Computed values

Crystal & Space group & System & Functional & Remark & Result \\
\hline
orthorhombic Pt2Ta & #63 & (001) facet, 11.8 Å film & HSE06 & - & DOS near EF (about ±0.2 eV) 0.386 states/eV per atom \\
Zr4N & - & (110) film, about 11 Å thick, with Ti for the outermost Zr & HSE06 & - & DOS near EF (about ±0.2 eV) 0.399 states/eV per atom; spin polarisation of the electronic states near the Fermi level 2.74 %; largest atomic spin magnetic moment 0.961 μ_B \\
HfTe4 & P4/mcc & (110) surface, 18.4 Å film & PBEsol & - & DOS near EF (about ±0.2 eV) 0.252 states/eV per atom \\
Pt & - & (10-10) slab, about 10 Å thick, with Rh for the outermost Pt & r2SCAN & - & DOS near EF (about ±0.2 eV) 1.706 states/eV per atom \\
tetragonal Al4Pd5Ta & #123 & - & HSE06 & - & DOS near EF (about ±0.2 eV) 0.345 states/eV per atom \\
tetragonal CuInPt2 & #139 & (100) facet, 6.0 Å film & HSE06 & - & DOS near EF (about ±0.2 eV) 0.206 states/eV per atom \\
Cr2TaNbC4 & R-3m & (11-20) surface, 7.7 Å film & PBEsol & - & DOS near EF (about ±0.2 eV) 0.644 states/eV per atom; spin polarisation of the electronic states near the Fermi level 8.21 %; largest atomic spin magnetic moment 1.255 μ_B \\
hexagonal InSn3 & #194 & (0001) facet, 8.2 Å film & PBEsol & doubtful & DOS near EF (about ±0.2 eV) 0.712 states/eV per atom \\
tetragonal H2PdZr2 & #139 & (100) facet, 4.7 Å film & PBEsol & - & DOS near EF (about ±0.2 eV) 0.813 states/eV per atom \\
hexagonal Ga4Ge2Sc3 & #189 & (10-10) facet, 5.9 Å film & r2SCAN & - & DOS near EF (about ±0.2 eV) 0.462 states/eV per atom \\
Y4RuPt3 & P4/mmm & (110) surface, 4.8 Å film & r²SCAN+SOC & - & DOS near EF (about ±0.2 eV) 0.647 states/eV per atom \\
NiO2Rb3 & - & (100) slab, about 9 Å thick & r2SCAN & - & DOS near EF (about ±0.2 eV) 0.407 states/eV per atom; spin polarisation of the electronic states near the Fermi level -98.20 %; largest atomic spin magnetic moment 0.941 μ_B \\
rhombohedral C2Mn3 & #167 & (0001) facet, 6.6 Å film & PBEsol & - & DOS near EF (about ±0.2 eV) 1.006 states/eV per atom; spin polarisation of the electronic states near the Fermi level -23.70 %; largest atomic spin magnetic moment 2.045 μ_B \\
monoclinic NbS8Sn3 & #10 & 2D sheet, 2 layers & rVV10 & doubtful: the cells may differ in a second way, such as a distortion that only some of them made, so their differences needn't come from the stated change & DOS near EF (about ±0.2 eV) 0.188 states/eV per atom \\
tetragonal Ga3Ti5 & #140 & (101) facet, 4.4 Å film & r2SCAN & - & DOS near EF (about ±0.2 eV) 0.646 states/eV per atom; spin polarisation of the electronic states near the Fermi level 28.21 %; largest atomic spin magnetic moment 1.284 μ_B \\
rhombohedral CaPtZn2 & #160 & - & PBEsol & - & DOS near EF (about ±0.2 eV) 0.455 states/eV per atom; Fermi velocity averaged over the Fermi surface 6.539 10⁵ m/s; VRH shear modulus G 31.31 GPa; polycrystalline Young's modulus (Hill) 81.59 GPa; c11 168.5 GPa; c12 88.99 GPa \\
AgCuAl4 & P3m1 & - & HISS & doubtful & DOS near EF (about ±0.2 eV) 0.263 states/eV per atom \\
tetragonal BaGe3Pd & #107 & (100) facet, 4.5 Å film & PBEsol & - & DOS near EF (about ±0.2 eV) 0.673 states/eV per atom \\
Ni4CuAl5 & P4/mmm & (101) surface, 8.5 Å film & HSE06 & - & DOS near EF (about ±0.2 eV) 0.357 states/eV per atom \\
orthorhombic MgRhSi2 & #63 & (010) facet, 13.4 Å film & v2-sregTM & - & DOS near EF (about ±0.2 eV) 0.281 states/eV per atom \\
Ni3Sb2As2 & P21/c & (010) surface, 9.5 Å film & BEEF-vdW & - & DOS near EF (about ±0.2 eV) 0.566 states/eV per atom \\
trigonal CCrMoN & #156 & (11-20) facet, 5.6 Å film & PBEsol & - & DOS near EF (about ±0.2 eV) 0.819 states/eV per atom \\
orthorhombic Al2GeLa2 & #63 & - & rMS-RPBEl & - & DOS near EF (about ±0.2 eV) 0.724 states/eV per atom \\
V2WMo2 & R-3m & (0001) surface, 17.7 Å film & HSE06 & - & DOS near EF (about ±0.2 eV) 0.530 states/eV per atom \\
rhombohedral S2Sc3 & #166 & - & r2SCAN & - & DOS near EF (about ±0.2 eV) 0.854 states/eV per atom \\
tetragonal As2LaPd7 & #139 & (100) facet, 8.3 Å film & N12 & - & DOS near EF (about ±0.2 eV) 0.444 states/eV per atom \\
monoclinic Mo3Si4Zr2 & #14 & (010) facet, 6.7 Å film & PBEsol & - & DOS near EF (about ±0.2 eV) 0.608 states/eV per atom \\
hexagonal Cu2Nb & #191 & (11-20) facet, 8.5 Å film & mBEEF & - & DOS near EF (about ±0.2 eV) 0.821 states/eV per atom \\
tetragonal Ga3Zr5 & #140 & (101) facet, 7.2 Å film & HSE06 & - & DOS near EF (about ±0.2 eV) 0.849 states/eV per atom \\
tetragonal Ni6S2Si & #107 & - & LDA (VWN) & - & DOS near EF (about ±0.2 eV) 0.574 states/eV per atom \\
cubic Hf3Si & #221 & (111) facet, 7.3 Å film & r²SCAN+SOC & - & DOS near EF (about ±0.2 eV) 1.132 states/eV per atom \\
Ba4Mg3Ag & P4/mmm & - & r2SCAN & - & DOS near EF (about ±0.2 eV) 0.930 states/eV per atom \\